Computed values

Calculations on Au on In's site in InAl3As4 [P-43m] (an ordered alloy) with hybrid DFT (HSE06) yield a full width at half maximum of the emission band at 300 K for hole capture at charge -2 of 0.24 eV.